formula & symmetry & case & functional & remark & result \\
\hline
MoCoSi & Pnma & - & PBEsol+SOC & - & electronic density of states near the Fermi level (within about 0.4 eV) 0.832 states/eV per atom \\
Fe4Pt6CoNi & P4/mmm & at 8 GPa & PBEsol & - & electronic density of states near the Fermi level (within about 0.4 eV) 1.027 states/eV per atom; spin polarization near the Fermi level -26.27 %; highest spin magnetic moment among all atomic sites 2.832 Bohr magnetons \\
trigonal BaNbP$_{2}$O$_{8}$ & #164 & applied [0001]–[1$\bar{1}$00] shear of +1.12% & r2SCAN & doubtful: a missing or small moment may come from starting with too little spin, or none & electronic density of states near the Fermi level (within about 0.4 eV) 0.383 states/eV per atom \\
Sr4In2Zn6Sn3Ge5 & Fmm2 & -0.75% biaxial strain in the (001) plane & r²SCAN+rVV10 & doubtful & electronic density of states near the Fermi level (within about 0.4 eV) 0.164 states/eV per atom \\
orthorhombic ordered Cr$_{2}$FeAl$_{0.5}$Ga$_{0.5}$ & #59 & - & HSE06 & - & electronic density of states near the Fermi level (within about 0.4 eV) 0.427 states/eV per atom \\
trigonal TaPtSe$_{4}$ & #164 & P$\bar{3}$m1 ordering, 50% unlike pairs & r²SCAN+D3(BJ) & doubtful: the cell's symmetry or starting geometry may have kept it from a lower structure & electronic density of states near the Fermi level (within about 0.4 eV) 0.442 states/eV per atom; relative energy taking the P$\bar{3}$m1 atomic ordering with 0% unlike-species pairs as zero 69.25 meV atom⁻¹ \\
cubic LiZrCoSi & #215 & - & optB86b-vdW & - & electronic density of states near the Fermi level (within about 0.4 eV) 0.425 states/eV per atom; spin polarization near the Fermi level -22.36 %; highest spin magnetic moment among all atomic sites 0.946 Bohr magnetons \\
tetragonal Gd$_{4}$MnFe$_{3}$Si$_{4}$ & #121 & - & MS1 & doubtful & electronic density of states near the Fermi level (within about 0.4 eV) 0.583 states/eV per atom; spin polarization near the Fermi level 16.69 %; highest spin magnetic moment among all atomic sites 7.022 Bohr magnetons \\
Pu2C3-type Y$_{2}$C$_{3}$ & - & at 16 gigapascals & revTPSS & - & electronic density of states near the Fermi level (within about 0.4 eV) 0.331 states/eV per atom \\
cubic ordered CuMg$_{0.25}$Cd$_{0.75}$Bi & #215 & - & r2SCAN & - & electronic density of states near the Fermi level (within about 0.4 eV) 0.302 states/eV per atom \\
monoclinic CoPt$_{7}$Ge$_{4}$ & #6 & - & r2SCAN & - & electronic density of states near the Fermi level (within about 0.4 eV) 0.350 states/eV per atom \\
tetragonal Pd$_{20}$AgAu$_{3}$ & #139 & uniaxially strained by +1.6% along [110] & PBEsol & - & electronic density of states near the Fermi level (within about 0.4 eV) 1.456 states/eV per atom; strain energy per atom 0.931 meV atom⁻¹; σ (uniaxial, tension positive) 1.259 GPa \\